DFT results

1. orthorhombic MgRuP (Pnma): r²SCAN, at 300 K with vibrations volume at 300 K with vibrations by r2SCAN 14.76 Å³ per atom
2. SrB2S4 (P21/c): a search for surface states (r²SCAN) computed reach of empty surface states into the gap 0.01 eV, computed reach of filled surface states into the gap 0.00 eV, computed part of the gap that surface states fill 0.01 eV
3. orthorhombic HfGeTe$_4$ (Cmc2$_1$): r2SCAN distance from the electrons' edge to the other spin's 0.00 eV, electrons' distance to the next band at their edge 0.00 eV, holes' least distance to the next band, among the states near their edge 0.16 eV, hole mass in the lightest direction 0.29 mₑ, hole mass in the heaviest direction 0.87 mₑ, distance from the holes' edge to the other spin's 0.00 eV
4. K2Mo3O10 (C2/c): HSE06 computed band gap 4.8 eV
5. orthorhombic MgTi$_3$N$_4$ (Cmmm): r2SCAN elongation of the equilibrium shape 1, flatness of the equilibrium shape 1.02, mean surface energy of the equilibrium shape 1.388 J/m², formation energy of a 5 nm particle -1.646 eV per atom, sphericity of the equilibrium shape 0.81
6. tetragonal Cu$_7$Ag$_2$ (I4/mmm): LDA shear modulus 38 GPa, Young's modulus 105 GPa
7. orthorhombic CdInON (Pca2$_1$): r2SCAN computed band gap 0.1 eV
8. orthorhombic Y$_4$AgS$_2$ (Cmcm): r2SCAN density 5.12 g/cm³, energy above competing phases 1 meV/atom, cohesive energy 5.02 eV/atom, states at Fermi level 0.47 per eV per atom
9. B₂LaNi₈Sr (P6/mmm, #191), temperature: 1600: PET-MAD, by classical dynamics at 300 K linear thermal expansion at 300 K in dynamics under a universal potential 12.7 10⁻⁶/K
10. trigonal K$_2$In$_4$O$_7$ (P-31m): r2SCAN density 5.43 g/cm³, energy above competing phases 58 meV/atom, cohesive energy 4.17 eV/atom
11. Cu5Au6 (Immm): RPBE (remark: on (123)) double layer's capacitance in RPBE 15.8 μF/cm², potential of zero charge in RPBE 0.05 V
12. Ti3MoIr2 (P-3m1): r2SCAN shear modulus 119 GPa, Young's modulus 305 GPa
13. KWN2 (I-42d): r2SCAN shear modulus 18 GPa, Young's modulus 49 GPa
14. trigonal CaHfTeO$_6$ (P312): r2SCAN computed band gap 3.5 eV
15. Rb2MgO2 (Ibam): r²SCAN+rVV10 volume 19 Å³ per atom
16. monoclinic Li$_2$Nb$_4$O$_{11}$ (C2/c): r²SCANh net magnetic moment 0.0 μB per atom
17. monoclinic CsCrV$_2$O$_7$ (100) (P2/c): HSE06, as a correction to r²SCAN+rVV10 ionisation energy by HSE06 4.53 eV, electron affinity by HSE06 at the most stable face 1.45 eV
18. monoclinic Ca$_3$PbTi$_8$F$_{40}$ (Cm): PBE0 electronic permittivity 2.13, lowest optical vibration at Γ 23 cm⁻¹, highest vibration at Γ, with the longitudinal shift 797 cm⁻¹
19. monoclinic CdZn$_2$Se$_3$ (Cc), Cu atom occupying a Cd lattice site (CuCd): the study of a defect (r²SCAN+rVV10, along one configuration coordinate) width of the defect's emission band at half its height, at 300 K 0.23 eV, defect's Huang-Rhys factor 8.9
20. tetragonal VNi$_4$Pt$_4$ (I4/mmm): r2SCAN elongation of the equilibrium shape 1.13, flatness of the equilibrium shape 1, share of the equilibrium shape on its main form of face 44 %, mean surface energy of the equilibrium shape 2.055 J/m², formation energy of a 5 nm particle -0.073 eV per atom, sphericity of the equilibrium shape 0.94
21. monoclinic PdGeSb (P2$_1$/c): r2SCAN density 8.13 g/cm³, energy above competing phases 34 meV/atom, cohesive energy 3.79 eV/atom, states at Fermi level 0.12 per eV per atom
22. tetragonal ordered In$_{0.5}$Al$_{0.5}$N (I-42d): r²SCAN+rVV10 net magnetic moment 0.0 μB per atom
23. pyrochlore Y2Ti2O7 (Fd-3m): HSE06 with spin-orbit coupling where it matters, at 300 K density-of-states mass of the electrons in HSE06 1.56 mₑ
24. Ga16Mo7O42(SO6) (Fmmm), (100) surface: r2SCAN (remark: may be polar) surface energy 0.8 J/m²
25. rhombohedral La$_6$WO$_{12}$ (R-3), interstitial Mg atom (Mg$_\text{i}$): r²SCAN, against HSE06's band edges defect's deepest level, from the nearer band edge 1.10 eV
26. tetragonal Pr$_2$MgSb$_4$ (P-4m2): r²SCAN+rVV10 volume 30 Å³ per atom
27. orthorhombic CsBiCdTe$_3$ (010) (Cmcm), atoms: as cut, against: water: band alignment in G0W0 (on r²SCAN's bands) ionisation energy by G0W0 3.27 eV, electron affinity by G0W0 1.75 eV, margin for making hydrogen at pH 7 by G0W0 2.27 eV, margin for making oxygen at pH 7 by G0W0 -1.99 eV, limiting margin for splitting neutral water by G0W0 -1.99 eV
28. hexagonal SrPd$_6$Sb$_4$ (P-6m2): r2SCAN volume 20 Å³ per atom
29. monoclinic Y$_5$PdSe$_4$ (C2/m): r2SCAN net magnetic moment 0.0 μB per atom
30. Sr16AgNi15O48 (P1): r²SCAN+U formation energy -1.8 eV per atom
31. rhombohedral B$_{13}$C$_2$ (11-20): r2SCAN surface energy 3.1 J/m²
32. tetragonal Mg$_4$Hg$_3$SnSi$_8$P$_{16}$ (I-4): r²SCANh density 3.78 g/cm³, energy above competing phases 50 meV/atom